First-principles data

## ZrO2:Pr (Pca2₁, 12.5% cation-site substitution, 3.12% of O sites vacant for charge balance), stress-free, one Zr28Pr4O62 SQS, homogeneous ferroelectric reversal along the tetragonal-mediated path
HSE06 on r2SCAN+rVV10 geometries results
remark: not checked against measurements; the polar phase is strongly distorted; the tetragonal structure is distorted; the reversed state isn't stable
Eb to reach the tetragonal phase: 7.5 meV per formula unit

## HfO2:Sr (Pca2₁, 6.25% cation-site substitution, 3.12% of O sites vacant for charge balance), (001) layer under equibiaxial strain of +2%, one Hf30Sr2O62 special quasi-random cell, domain-wall-free polarization reversal through the tetragonal phase
r2SCAN+rVV10 results
remark: not checked against measurements; the tetragonal structure is distorted; the reversed state isn't stable
Eb to reach the tetragonal phase: 31.5 meV per formula unit